We ran r2SCAN on filled skutterudite Fe$_4$NdP$_{12}$ (remark: metallic, and in good metals electrons carry most of the heat) and found that its ratio of bulk modulus to shear modulus is 1.28, its longitudinal speed of sound is 8.06 km s⁻¹, its transverse wave speed c$_T$ is 4.99 km s⁻¹, its average speed of sound is 5.50 km s⁻¹, its T$_{Debye}$ is 681 K and its glass limit of κ$_{lat}$ is 1.7 W/m-K.

When TaVW2S8 in Pmm2 is calculated with r2SCAN+rVV10 (remark: metallic, and in good metals electrons carry most of the heat), the ratio of bulk modulus to shear modulus is 1.59, the longitudinal speed of sound is 4.03 km s⁻¹, the transverse wave speed c$_T$ is 2.35 km s⁻¹, the average speed of sound is 2.61 km s⁻¹, the T$_{Debye}$ is 295 K and the glass limit of κ$_{lat}$ is 0.70 W/m-K.

When Sb2S3 (orthorhombic, Pnma) is measured, the Debye temperature is 310 K. We ran r2SCAN+rVV10 on Sb$_2$S$_3$ (diantimony trisulfide) in #166 and found that its ratio of bulk modulus to shear modulus is 1.64, its longitudinal speed of sound is 3.80 km s⁻¹, its transverse wave speed c$_T$ is 2.20 km s⁻¹, its average speed of sound is 2.44 km s⁻¹, its T$_{Debye}$ is 251 K and its glass limit of κ$_{lat}$ is 0.54 W/m-K.

When NdLiP$_4$N$_8$ in #62 is calculated with r2SCAN, the ratio of bulk modulus to shear modulus is 1.59, the longitudinal speed of sound is 8.57 km s⁻¹, the transverse wave speed c$_T$ is 5.01 km s⁻¹, the average speed of sound is 5.56 km s⁻¹, the T$_{Debye}$ is 739 K and the glass limit of κ$_{lat}$ is 2.1 W/m-K.